Simulation summary

formula, system, theory, remark, result
"SiO2 (amorphous, free surface OH: 1.4 nm⁻²)", "etch step (*O)SiF3 + HF(g) → *OH + SiF4(g) (HF breaking the last Si-O back bond, with a neighbouring group of the surface as the proton's relay; once the site has reacted with 2 HF), at the Si atom initially coordinated to three F at 1.56, 1.57 and 1.58 Å and one O at 1.59 Å, breaking the 1.59 Å bond, 1.45 nm² supercell", r2SCAN+rVV10, "one patch of a glass that a learned potential made; one site of one small amorphous model; the surface is metastable, as it has a lower form", "highest occupied level of the slab (before the step, relative to vacuum) -7.97 eV; lowest unoccupied level of the slab (before the step, relative to vacuum) -2.32 eV; highest occupied level of the slab (after the step, with any gaseous product gone, relative to vacuum) -7.47 eV; lowest unoccupied level of the slab (after the step, with any gaseous product gone, relative to vacuum) -1.81 eV"
bare monoclinic ZrO2(-111), "reaction GaMe3 → GaMe2* + Me* (dissociative adsorption), 1.33 nm² supercell", r2SCAN+rVV10, -, "highest occupied level of the slab (before the step, relative to vacuum) -6.88 eV; lowest unoccupied level of the slab (before the step, relative to vacuum) -2.72 eV; change in the cell's outward dipole (with the products adsorbed, from the surface before the step) -0.12 e Å"
clean (010)-oriented β-Ga2O3 surface, "etch step *OH + *OH → *O + H2O(g) (H2O forming from OH and a neighbouring OH; once the site has reacted with 2 HF), 1.37 nm² surface cell", r2SCAN+rVV10, "the surface is metastable, as it has a lower form", "highest occupied level of the slab (after the step, with any gaseous product gone, relative to vacuum) -6.98 eV; lowest unoccupied level of the slab (after the step, with any gaseous product gone, relative to vacuum) -5.16 eV; change in the cell's outward dipole (after the step, with any gaseous product gone, from the surface before the step) -0.46 e Å"
β-phase Si3N4(0001) at coverages of 6.0 OH nm⁻² and 6.0 NH nm⁻², "reaction O-H* + AlMe3 → O-AlMe2* + CH4 (first ligand exchange), 1.50 nm² supercell", r2SCAN+rVV10, one edge is a state of the slab's back, "highest occupied level of the slab (before the step, relative to vacuum) -6.62 eV; lowest unoccupied level of the slab (before the step, relative to vacuum) -1.99 eV; highest occupied level of the slab (after the step, with any gaseous product gone, relative to vacuum) -6.17 eV"
"Si(100)-(2×1), with one H on each dimer atom", "etch step H2O2(g) → H2O (near the surface, with no covalent bond to it) + O (on the site's neighbour Si and a further Si), with the surface's Si-Si parted (the first reaction of H2O2 near the Si-Si back bond of (*Si)2(*SiH)SiH; biaxially strained by +2%), 1.23 nm² cell", r2SCAN+rVV10, "its k-points omit Γ, so the gap may be too wide", "highest occupied level of the slab (before the step, relative to vacuum) -5.44 eV; lowest unoccupied level of the slab (before the step, relative to vacuum) -3.79 eV"
"Ge(110), with one H on each top Ge atom", "etch step (*Ge)(*GeH)2GeH + H2(g) → (*GeH)2GeH2 + *GeH (H2 breaking the Ge-Ge back bond), 1.36 nm² cell", r2SCAN+rVV10, "its k-points omit Γ, so the gap may be too wide", "highest occupied level of the slab (before the step, relative to vacuum) -4.97 eV; lowest unoccupied level of the slab (before the step, relative to vacuum) -2.84 eV"
"hydroxylated α-Al2O3(0001), with 15.3 bridging OH per nm²", "reaction O-ZnEt* + H2O → O-Zn(OH)* + C2H6 (co-reactant's ligand exchange; following O-H* + ZnEt2 → O-ZnEt* + C2H6; the grafted Zn is bonded to one O and two OH of the surface), 1.37 nm² cell", r2SCAN+rVV10, the reference surface relaxed to a lower form, "highest occupied level of the slab (before the step, relative to vacuum) -5.74 eV; lowest unoccupied level of the slab (before the step, relative to vacuum) -0.91 eV; change in the cell's outward dipole (at the transition state, from the surface before the step) -0.02 e Å"
bare InP(110), "reaction Ga(CH3)3(g) → Ga(CH3)2* + CH3* (dissociative adsorption; Ga(CH3)2 goes to the P atom and CH3 to the In atom) at two top atoms that face each other across a trough (bare In and bare P), 1.47 nm² supercell", r2SCAN+rVV10, "its k-points omit Γ, so the gap may be too wide", "highest occupied level of the slab (before the step, relative to vacuum) -5.61 eV; lowest unoccupied level of the slab (before the step, relative to vacuum) -3.66 eV"
"amorphous Si2N2O surface bearing 1.7 NH2 groups, 3.4 OH groups and 3.4 NH groups per square nanometer", "etch step (*NH)2(*O)Si(OH) + H2O(g) → (*NH)2Si(OH)2 + *OH (H2O breaking the Si-O back bond), cleavage of the 1.66 Å bond of the Si initially coordinated by O at 1.62 and 1.66 Å and N at 1.70 and 1.73 Å, cell area 1.18 nm²", r2SCAN+rVV10, "one patch of a glass that a learned potential made; one site of one small amorphous model; the surface is metastable, as it has a lower form", "highest occupied level of the slab (before the step, relative to vacuum) -5.58 eV; lowest unoccupied level of the slab (before the step, relative to vacuum) -1.14 eV; change in the cell's outward dipole (at the transition state, from the surface before the step) 0.03 e Å; Hirshfeld charge of the reacting Si atom (at the transition state) 0.51 e"
clean rutile SnO2(110) surface, "etch step F2(g) → F (on 1 O) + F (on 1 Sn) (F2 breaking its F-F bond), 1.29 nm² surface cell", r2SCAN+rVV10, sensitive to the slab's thickness, "highest occupied level of the slab (before the step, relative to vacuum) -7.83 eV; lowest unoccupied level of the slab (before the step, relative to vacuum) -6.43 eV; change in the cell's outward dipole (with the products adsorbed, from the surface before the step) -0.22 e Å"
clean GaAs(110), "etch step (*As)(*Br)GaBr2 → the surface without it + GaBr3(g) (GaBr3 leaving; once the site has reacted with 3 Br2), 1.35 nm² surface cell", r2SCAN+rVV10, "its k-points omit Γ, so the gap may be too wide", "highest occupied level of the slab (before the step, relative to vacuum) -6.20 eV; lowest unoccupied level of the slab (before the step, relative to vacuum) -4.69 eV; highest occupied level of the slab (after the step, with any gaseous product gone, relative to vacuum) -5.72 eV; lowest unoccupied level of the slab (after the step, with any gaseous product gone, relative to vacuum) -4.20 eV"
otherwise clean Si(001)-2×1, "reaction Br* + H* → HBr(g) (recombinative desorption) at facing atoms of two dimer rows (Si-Br and Ge-H), 2.36 nm² cell", r2SCAN+rVV10, "its k-points omit Γ, so the gap may be too wide", "highest occupied level of the slab (before the step, relative to vacuum) -5.26 eV; lowest unoccupied level of the slab (before the step, relative to vacuum) -4.67 eV"
clean GaN(11-20), "reaction Zn(C2H5)2(g) → ZnC2H5* + C2H5* (dissociative adsorption; ZnC2H5 goes to the N atom and C2H5 to the Ga atom) at two bonded surface atoms (bare Ga and bare N), 1.14 nm² cell", r2SCAN+rVV10, "its k-points omit Γ, so the gap may be too wide", "highest occupied level of the slab (before the step, relative to vacuum) -6.22 eV; lowest unoccupied level of the slab (before the step, relative to vacuum) -3.12 eV"
H-Si(111) surface, "reaction Cl(g) + H* → HCl(g) (abstraction by a radical) at a surface Si atom, 1.15 nm² supercell", r2SCAN+rVV10, "its k-points omit Γ, so the gap may be too wide", "highest occupied level of the slab (before the step, relative to vacuum) -5.00 eV; lowest unoccupied level of the slab (before the step, relative to vacuum) -3.74 eV"
hydroxylated m-HfO2(001) slab carrying 7.6 bridging OH groups per square nanometre, "reaction O-AlMe(OiPr)* + H2O → O-Al(OH)(OiPr)* + CH4 (co-reactant's ligand exchange; following O-H* + AlMe2(OiPr) → O-AlMe(OiPr)* + CH4; the grafted Al is bonded to two O and one OH of the surface), 1.06 nm² supercell", r2SCAN+rVV10, -, "highest occupied level of the slab (before the step, relative to vacuum) -6.45 eV; lowest unoccupied level of the slab (before the step, relative to vacuum) -2.20 eV; highest occupied level of the slab (after the step, with any gaseous product gone, relative to vacuum) -6.74 eV; lowest unoccupied level of the slab (after the step, with any gaseous product gone, relative to vacuum) -2.13 eV"
"4H-SiC(0001), with one OH on each top Si atom", "reaction O-H* + ZnEt2 → O-ZnEt* + C2H6 (first ligand exchange), 0.98 nm² cell", r2SCAN+rVV10, on the hexagonally stacked one of this polytype's two terraces, "highest occupied level of the slab (before the step, relative to vacuum) -5.80 eV; lowest unoccupied level of the slab (before the step, relative to vacuum) -3.02 eV; change in the cell's outward dipole (at the transition state, from the surface before the step) -0.08 e Å"